tetragonal CaGaAlS4 (P4/nbm, #125) / GGA-PBEsol / volume 21.3 Å³ per atom
tetragonal Mg2PbSiSb4 (I-4, #82), +0.8% equibiaxial strain in (001) / vdW-DF2 / volume 36.8 Å³ per atom